When a Sn atom (bonded to 4 N, and to Si and Ni of the surface) of intact adsorbed Sn(NMe2)4 on bare NiSi(010), in the setting Pnma, whose b is the shortest axis (coverage 0.44 per nm²) is calculated with r2SCAN ΔSCF on r2SCAN+rVV10 geometries (remark: its lab check passed, but had no case like this; the thin slab distorts; the surface is metastable, as it has a lower form; its calibration, in a metal, may not carry over; at best metastable, as a reacted form is lower), the core-level Sn 3d5/2 binding energy (from the Fermi level, calibrated to one measured line) is 485.17 eV.